Calculated properties

amorphous As32Ge10S58 by r²SCAN with HSE06's shift (remark: a learned potential made the glass) -> refractive index (1550 nm) 2.349
glassy Ge22Te9Se42S27 by r²SCAN with HSE06's shift (remark: a learned potential made the glass) -> refractive index (1550 nm) 2.428
amorphous Si50Ge10Se40 by r²SCAN with HSE06's shift (remark: a learned potential made the glass) -> refractive index (1550 nm) 2.898
glassy Ge5As8Se87 by r²SCAN with HSE06's shift (remark: a learned potential made the glass) -> refractive index (1550 nm) 2.632